Mo₂C₈O₂NCl₄ (P2/m) by r²SCAN+rVV10 → formation energy -0.68 eV/atom
SrCaNb2O6 (Pmn21) by r²SCAN → formation energy -3.06 eV/atom
silicon dioxide (C2) by r²SCAN → formation energy -3.01 eV/atom [observed: SiO2 (alpha, P3121): formation enthalpy -910.94 kJ/mol (298 K)]
Hf₃Zr₂NbN₆ (C2/m) by r²SCAN → formation energy -1.79 eV/atom
Sr₃La₂Bi₂Sc₂O₇ (I4/mmm) by r²SCAN → formation energy -3.01 eV/atom
Ca₂Hf₇O₁₆ (R-3) by r²SCAN → formation energy -3.74 eV/atom
Cu₁₂OTe₈ (F-43m) by r²SCAN → formation energy 0.01 eV/atom
RaBa (Cmcm) by r²SCAN → formation energy 0.05 eV/atom
Cs₃KSe₄ (Immm) by r²SCAN+rVV10 → formation energy -1.09 eV/atom
PtAu₄ (I4/mmm) by r²SCAN → formation energy 0.02 eV/atom
KOsAs (P4/nmm) by r²SCAN → formation energy -0.21 eV/atom
La₂SnO (P4/nmm) by r²SCAN → formation energy -2.08 eV/atom